Calculated properties

a-HfO<sub>2</sub> with an OH site density of 6.7 sites/nm², bis(ethylcyclopentadienyl)ruthenium adsorbed on a full inhibitor layer of acetic acid (bound by AcOH + OH* → C2H3O2* + H2O; 6.7 per nm²), less one molecule per cell,, cell footprint 1.19 nm², gas pressure set to 10 Pa by transition-state theory on ωB97M-V//r2SCAN+rVV10 (remark: not checked against measurements; one patch of a glass that a learned potential made; with estimated vibrations) => log10(equilibrium coverage) of the molecularly adsorbed species at 250 °C, as a fraction of sites and with reactions neglected -7.8
Ru(0001)-(2×2)-O (0.25 ML, hcp sites), butanethiol adsorbed, cell footprint 1.01 nm², gas pressure set to 10 Pa by transition-state theory on rev-vdW-DF2//r2SCAN+rVV10 (remark: not checked against measurements) => log10(equilibrium coverage) of the molecularly adsorbed species at 250 °C, as a fraction of sites and with reactions neglected 0.0
a-SiO<sub>2</sub> with an OH site density of 4.1 sites/nm², tricarbonyl(2,3-dimethylbutadiene)ruthenium adsorbed on a full inhibitor layer of trimethoxy(propyl)silane (bound by Si(nPr)(OMe)3 + H* → SiC5H13O2* + CH4O; 2.8 per nm²), less one molecule per cell,, cell footprint 1.45 nm², gas pressure set to 10 Pa by transition-state theory on r2SCAN+rVV10 (remark: not checked against measurements; one patch of a glass that a learned potential made; the slab has a lower form; with estimated vibrations) => log10(equilibrium coverage) of the molecularly adsorbed species at 250 °C, as a fraction of sites and with reactions neglected -6.7
amorphous Si<sub>3</sub>N<sub>4</sub> with surface densities of 4.3 NH<sub>2</sub> and 4.3 NH per nm², MoCl5 adsorbed on a full inhibitor layer of 1,2,4-triazole (bound by triazole + NH2* → C2H2N3* + NH3; 3.4 per nm²), cell footprint 1.16 nm², gas pressure set to 10 Pa by transition-state theory on HSE06-D3(BJ)//r2SCAN+rVV10 (remark: not checked against measurements; one patch of a glass that a learned potential made; the slab has a lower form; with estimated vibrations) => log10(equilibrium coverage) of the molecularly adsorbed species at 400 °C, as a fraction of sites and with reactions neglected -3.7
a-Ta<sub>2</sub>O<sub>5</sub> with an OH site density of 4.7 sites/nm², MoCl5 adsorbed on a full inhibitor layer of (dimethylamino)trimethylsilane (bound by SiMe3(NMe2) + H* → SiC3H9* + C2H7N; 3.9 per nm²), cell footprint 1.27 nm², gas pressure set to 10 Pa by transition-state theory on HSE06-D3(BJ)//r2SCAN+rVV10 (remark: not checked against measurements; one patch of a glass that a learned potential made; the slab has a lower form; with estimated vibrations) => log10(equilibrium coverage) of the molecularly adsorbed species at 400 °C, as a fraction of sites and with reactions neglected -8.6
clean TiN(100), RuO4 adsorbed on a full inhibitor layer of acetylacetone (enol) (bound by Hacac → C5H7O2* + ½ H2; 3.4 per nm²), cell footprint 1.78 nm², gas pressure set to 10 Pa by transition-state theory on rev-vdW-DF2//r2SCAN+rVV10 (remark: not checked against measurements; each molecule is taken to wait as the bound ion; it binds more strongly between the inhibitors; its electronic state is in doubt; the adsorbed precursor is ionized, so this holds only at about one per cell; with estimated vibrations) => log10(equilibrium coverage) of the molecularly adsorbed species at 250 °C, as a fraction of sites and with reactions neglected 0.0
pristine Mo(110), MoCl5 adsorbed on a full inhibitor layer of 1-octanethiol (bound by OctSH → C8H17S* + ½ H2; 5.9 per nm²), cell footprint 1.54 nm², gas pressure set to 10 Pa by transition-state theory on r2SCAN+rVV10 (remark: not checked against measurements; the adsorbed precursor is ionized, so this holds only at about one per cell; with estimated vibrations) => log10(equilibrium coverage) of the molecularly adsorbed species at 400 °C, as a fraction of sites and with reactions neglected -4.3
H-covered Si<sub>0.5</sub>Ge<sub>0.5</sub>(100)-(2×1) in which both atoms of every dimer carry one H each, SiHCl3 adsorbed, cell footprint 1.22 nm², gas pressure set to 10 Pa by transition-state theory on optB88-vdW//r2SCAN+rVV10 (remark: not checked against measurements; one random arrangement of the alloy) => log10(equilibrium coverage) of the molecularly adsorbed species at 250 °C, as a fraction of sites and with reactions neglected -8.5
bare Cu(111), (cyclopentadienyl)tris(dimethylamido)hafnium adsorbed on a full inhibitor layer of ethanethiol (bound by EtSH → C2H5S* + ½ H2; 6.1 per nm²), less one molecule per cell,, 1.48 nm² cell, gas at 10 Pa by transition-state theory on r2SCAN+rVV10 (remark: not checked against measurements; with estimated vibrations) => log10(equilibrium coverage) of the molecularly adsorbed species at 250 °C, as a fraction of sites and with reactions neglected -8.6
pristine W(110), tetrakis(dimethylamido)hafnium adsorbed on a full inhibitor layer of bis(dimethylamino)dimethylsilane (bound by SiMe2(NMe2)2 → SiC4H12N* + C2H6N*; 1.3 per nm²), less one molecule per cell,, cell footprint 1.48 nm², gas pressure set to 10 Pa by transition-state theory on rev-vdW-DF2//r2SCAN+rVV10 (remark: not checked against measurements; with estimated vibrations) => log10(equilibrium coverage) of the molecularly adsorbed species at 250 °C, as a fraction of sites and with reactions neglected -0.3
a-Al<sub>2</sub>O<sub>3</sub> with an OH site density of 7.2 sites/nm², trimethylaluminium adsorbed on a full inhibitor layer of aniline (bound by aniline + OH* → C6H6N* + H2O; 4.5 per nm²), less one molecule per cell,, cell footprint 1.11 nm², gas pressure set to 10 Pa by transition-state theory on rev-vdW-DF2//r2SCAN+rVV10 (remark: not checked against measurements; one patch of a glass that a learned potential made; the slab has a lower form; with estimated vibrations) => log10(equilibrium coverage) of the molecularly adsorbed species at 250 °C, as a fraction of sites and with reactions neglected -4.4
silicon (100) surface, 2×1 dimer reconstruction, with one hydrogen atom on each dimer atom, HfCl4 adsorbed, cell footprint 1.18 nm², gas pressure set to 10 Pa by transition-state theory on HSE06-D3(BJ)//r2SCAN+rVV10 (remark: not checked against measurements) => log10(equilibrium coverage) of the molecularly adsorbed species at 250 °C, as a fraction of sites and with reactions neglected -6.5
amorphous TiO2 with 4.1 OH per nm², MoO2Cl2 adsorbed on a full inhibitor layer of butanethiol (bound by BuSH + OH* → C4H9S* + H2O; 2.7 per nm²), less one molecule per cell,, 1.46 nm² cell, gas at 10 Pa by transition-state theory on r2SCAN+rVV10 (remark: not checked against measurements; one patch of a glass that a learned potential made; with estimated vibrations) => log10(equilibrium coverage) of the molecularly adsorbed species at 400 °C, as a fraction of sites and with reactions neglected -2.4
pristine Pt(111), tricarbonyl(cycloheptatriene)molybdenum adsorbed, cell footprint 1.07 nm², gas pressure set to 10 Pa by transition-state theory on optB88-vdW//r2SCAN+rVV10 (remark: not checked against measurements; a lower, reacted state exists; crowded by its periodic images; its electronic state is in doubt; the adsorbed molecule has a nearly broken bond) => log10(equilibrium coverage) of the molecularly adsorbed species at 250 °C, as a fraction of sites and with reactions neglected 0.0
(0001)-oriented 4H-SiC whose topmost Si atoms each carry one chemisorbed H, tetrakis(dimethylamido)hafnium adsorbed, cell footprint 0.98 nm², gas pressure set to 10 Pa by transition-state theory on optB88-vdW//r2SCAN+rVV10 (remark: not checked against measurements; on the hexagonally stacked one of this polytype's two terraces) => log10(equilibrium coverage) of the molecularly adsorbed species at 250 °C, as a fraction of sites and with reactions neglected -8.0
hydroxylated m-ZrO<sub>2</sub>(-111) surface (4.5 bridging OH/nm²), MoCl5 adsorbed on a full inhibitor layer of butanethiol (bound by BuSH + OH* → C4H9S* + H2O; 3.0 per nm²), less one molecule per cell,, cell footprint 1.33 nm², gas pressure set to 10 Pa by transition-state theory on r2SCAN+rVV10 (remark: not checked against measurements; with estimated vibrations) => log10(equilibrium coverage) of the molecularly adsorbed species at 400 °C, as a fraction of sites and with reactions neglected 0.0
hydroxylated rutile SnO2(110), with 4.7 terminal OH and 4.7 bridging OH per nm², butanethiol adsorbed, 1.29 nm² cell, gas at 10 Pa by transition-state theory on optB88-vdW//r2SCAN+rVV10 (remark: not checked against measurements; sensitive to the slab's thickness) => log10(equilibrium coverage) of the molecularly adsorbed species at 250 °C, as a fraction of sites and with reactions neglected -6.1
pristine Co(0001), MoCl5 adsorbed on a full inhibitor layer of bis(dimethylamino)dimethylsilane (bound by SiMe2(NMe2)2 → SiC6H17N2* + ½ H2; 0.7 per nm²), cell footprint 1.47 nm², gas pressure set to 10 Pa by transition-state theory on r2SCAN+rVV10 (remark: not checked against measurements; the inhibitors move aside, over an unknown barrier; with estimated vibrations) => log10(equilibrium coverage) of the molecularly adsorbed species at 400 °C, as a fraction of sites and with reactions neglected 0.0